1. Hf3SiO8 (P-43m): r2SCAN G_Hill 103.6 GPa, E_VRH 274.4 GPa, C11 428.2 GPa, C12 176.1 GPa, C44 90.89 GPa